According to DFT-r2SCAN, a neutral Si-on-Mo antisite in Ta3MoSi2 (space group Fmm2) (36-atom cell) has a mean outward shift of the defect site's first shell of neighbours of -0.006 Å and a largest shift of a host atom of 0.088 Å.